When YSc₃P₄ (yttrium scandium phosphide) in #65 is calculated with DFT (r2SCAN), the ρλ figure of merit along the worst transport axis is 69.3 ×10⁻¹⁶ Ω m².
When the Mg-Pd-In compound MgPd₂In in #123 is calculated with DFT (r2SCAN), the per-atom electron population of the occupied Pd(4d) states is 9.5, the palladium 4d band centre (filled states only, Fermi level at zero) is -3.23 eV, the per-atom electron population of the occupied In(5s) states is 1.1, the indium 5s band centre (filled states only, Fermi level at zero) is -6.54 eV, the per-atom electron population of the occupied In(5p) states is 2.3 and the indium 5p band centre (filled states only, Fermi level at zero) is -3.66 eV.
When the Mössbauer hyperfine parameters of 121Sb in LiSbS₂ in #15 is calculated with DFT (r2SCAN), the δIS (Sb, rel. to InSb) is -5.54 mm/s, the signed quadrupole coupling constant (QCC) of Sb is 9.48 mm/s, the electric field gradient Vzz at Sb is -21.6 ×10²¹ V/m² and the Sb-site field-gradient asymmetry parameter is 0.87.
When the Ba-Pt-Zn compound Ba₂PtZn₆ in #164 is calculated with DFT (r2SCAN), the magnitude of the Zn quadrupole coupling constant is 16.8 MHz and the highest Zn NQR frequency is 5.04 MHz.
We ran DFT (r2SCAN) on Hf₃NiRh₂Ga₂Al in #38 and found that its spectral reflectance R(λ) at 450 nm is 54 %, its spectral reflectance R(λ) at 550 nm is 50 %, its spectral reflectance R(λ) at 633 nm is 51 % and its spectral reflectance R(λ) at 650 nm is 51 %.
When the Sr-Ir-In compound Sr₂Ir₂In₃ in #12 is calculated with DFT (r2SCAN), the CIE 1976 lightness is 73, the a* is 5, the CIE 1976 b* coordinate is 0.00 and the C* is 5.
We ran r²SCAN+U shifted to the HSE06 gap on NaCeMoO₄ (sodium cerium molybdenum oxide) in #74 and found that its refractive index n along [100] at λ = 589 nm is 2.34, its real part of the refractive index for E ∥ b at 589 nm is 2.55 and its refractive index at 589 nm for light polarized along c is 2.64.
We ran DFT (r2SCAN) on Y3P2S in Immm and found that its per-atom electron population of the occupied Y(4d) states is 2.0, its per-atom electron population of the occupied P(3p) states is 4.0, its phosphorus 3p band centre (filled states only, Fermi level at zero) is -3.21 eV, its per-atom electron population of the occupied S(3p) states is 4.7 and its sulfur 3p band centre (filled states only, Fermi level at zero) is -5.01 eV.
When CoNi₂CuN (cobalt nickel copper nitride) in #123 is calculated with DFT (r2SCAN), the bulk modulus K is 214 GPa.
We ran DFT (r2SCAN) on Zr₄CSb₂P in #164 and found that its abs. cross section per particle volume (small sphere in water, 400–700 nm) is 14 μm²/μm³ and its abs. cross section per particle volume (small sphere in water, 700–1350 nm) is 5.4 μm²/μm³.
When the Zr-Pt-Ga compound Zr₂PtGa₂ in #127 is calculated with DFT (r2SCAN), the per-atom electron population of the occupied Zr(4d) states is 3.0, the zirconium 4d band centre (filled states only, Fermi level at zero) is -2.01 eV, the per-atom electron population of the occupied Pt(5d) states is 8.8, the platinum 5d band centre (filled states only, Fermi level at zero) is -3.65 eV, the per-atom electron population of the occupied Ga(4s) states is 1.1 and the gallium 4s band centre (filled states only, Fermi level at zero) is -7.13 eV.
We ran DFT (r2SCAN) on NpO(SO4) in C2/c and found that its electron effective mass for density of states calculations is 5.1 mₑ, its Nc at 300 K is 2.9e+20 cm⁻³, its energy difference from the first conduction band to the next with the same spin is 0.20 eV, its E_CBM(opposite spin) − E_CBM is 0.77 eV, its mh is 4.4 mₑ and its m*_DOS,h is 4.7 mₑ.
We ran DFT (r2SCAN) on the Mössbauer hyperfine parameters of 121Sb in Ba₃InSb₂O₉ in #164 and found that its δIS (Sb, rel. to InSb) is 2.78 mm/s, its signed quadrupole coupling constant (QCC) of Sb is 0.46 mm/s, its electric field gradient Vzz at Sb is -1.06 ×10²¹ V/m² and its Sb-site field-gradient asymmetry parameter is 0.00.
We ran DFT (r2SCAN) on α-yttrium fluorosulfide in #129 and found that its effective mass of conduction electrons within the a–b plane is 0.32 mₑ and its electron effective mass me* along the c direction is 0.98 mₑ.
We ran DFT (r2SCAN) on NaInSe₂ (sodium indium selenide) in #166 and found that its magnitude of the In quadrupole coupling constant is 12.2 MHz, its highest In NQR frequency is 2.04 MHz, its electric field gradient Vzz at Se is -4.70 ×10²¹ V/m² and its Se-site field-gradient asymmetry parameter is 0.00.
We ran DFT (r2SCAN) on the Sc-Cu-Au compound ScCu₂Au in #59 and found that its Im ε_inter at ħω = 0.5 eV is 76, its Im ε_inter at ħω = 0.75 eV is 31, its Im ε_inter at ħω = 1 eV is 24, its Im ε_inter at ħω = 1.25 eV is 18, its Im ε_inter at ħω = 1.5 eV is 13 and its Im ε_inter at ħω = 2 eV is 13.
We ran r²SCAN+U+rVV10 on Cs2LiMoCl6 in R-3m and found that its electric field gradient Vzz at Li is 0.02 ×10²¹ V/m², its Li-site field-gradient asymmetry parameter is 0.00, its magnitude of the Li quadrupole coupling constant is 0.020 MHz and its highest Li NQR frequency is 0.010 MHz.
When the Sr-Ca-Y compound Sr₃Ca₁₂Y in #123 is calculated with DFT (r2SCAN), the D(EF) is 1.04 per eV per atom.
When the Mg-Pt-Au compound Mg₆PtAu₂ in #71 is calculated with DFT (r2SCAN), the Im ε_inter at ħω = 3 eV is 3.4 and the Im ε_inter at ħω = 5 eV is 2.8.
When Tl4HgF4 in I4/m is calculated with hybrid DFT (HSE06), the computed smallest valence-to-conduction band separation at the same k-point is 3.18 eV, the computed SOC-corrected band gap is 2.34 eV and the computed minimum vertical band gap in the presence of SOC is 3.07 eV.
We ran DFT (r2SCAN) on V4FeGaC2 in P-6m2 and found that its per-atom electron population of the occupied V(3d) states is 3.9, its vanadium 3d band centre (filled states only, Fermi level at zero) is -2.54 eV, its per-atom electron population of the occupied Fe(3d) states is 6.6, its iron 3d band centre (filled states only, Fermi level at zero) is -2.74 eV, its per-atom electron population of the occupied Ga(4s) states is 1.1 and its gallium 4s band centre (filled states only, Fermi level at zero) is -6.59 eV.
When Ti2MnIr2AgAl2 in P-4m2 is calculated with DFT (r2SCAN), the ΔHf is -0.67 eV atom⁻¹.
We ran DFT (r2SCAN) on the Ta-Mn-Co compound Ta₆Mn₅Co in #71 and found that its elastic constant C44 is 101 GPa, its elastic constant C55 is 153 GPa and its elastic constant C66 is 99.6 GPa.
When NaPbYF₆ (sodium lead yttrium fluoride) in #102 is calculated with r²SCAN shifted to the HSE06 gap + SOC, the direct absorption onset at α = 1 μm⁻¹ is 6.04 eV, the computed offset of the absorption onset above the band gap is 0.00 eV, the direct absorption onset at α = 10 μm⁻¹ is 6.05 eV, the optical absorption coefficient for vertical transitions at a wavelength of 589 nm is 0.00 per μm and the ideal solar cell efficiency η (thickness L = 0.5 μm, direct absorption) is 0.0 %.